Calculated properties

GGA-PBE run on ordered Hf0.5Zr0.5O2 in I4_1/a, #88, +1% uniaxial strain parallel to [001] finished: a = 5.095 Å, lattice parameter c = 10.62 Å, volumetric mass density = 8.046 g/cm3, average nearest-neighbor distance = 2.061 Å, minimum first-shell distance around O = 2.057 Å, longest O–neighbour distance in the first coordination sphere = 2.079 Å
PBE+D3(BJ) run on VPtS2Se2 in C2/m, +3% uniaxial strain along [001] finished: a = 11.89 Å, b-axis lattice constant = 3.443 Å, lattice parameter c = 6.310 Å, volumetric mass density = 6.847 g/cm3, average nearest-neighbor distance = 2.426 Å, minimum first-shell distance around Pt = 2.391 Å